Simulation summary

According to r²SCAN, orthorhombic Ca2Rh2Al (space group Immm) has a heat of formation of -0.67 eV atom⁻¹.
According to r²SCAN, orthorhombic CaTe2O7 (space group Imma) has a heat of formation of -1.52 eV atom⁻¹.